Simulation summary

LDA predicts that BaCaGa8 [Cmmm] (remark: doubtful: it includes the strain energy of another functional's geometry) has a formation energy of -0.4 eV/atom.
PET-OMAD-S (machine-learned potential) predicts that Be3P2 [Ia-3, #206] has a formation energy of -0.2 eV/atom.
PBE+D3(BJ) gives YBiSSe2 [R3m, #160] a formation energy of -1.2 eV/atom.
PET-OMat-S (machine-learned potential) predicts that RuNi2Si6 [I4/mmm, #139] has a formation energy of -0.4 eV/atom.
PBE gives LiAg2 [P-3m1, #164] a formation energy of -0.1 eV/atom.
r2SCAN gives Rb4PdPtC4 [C2/m, #12] (remark: doubtful: it includes the strain energy of another functional's geometry) a formation energy of -0.1 eV/atom.
WC predicts that ZnCd3Te2Se2 [Cmm2, #35] (remark: doubtful: it includes the strain energy of another functional's geometry) has a formation energy of -0.5 eV/atom.
PBEsol+D3(BJ) predicts that a 2D sheet of BiSbSeTe2 [C2/m, #12] (number of layers: 1) has a formation energy of -0.1 eV/atom.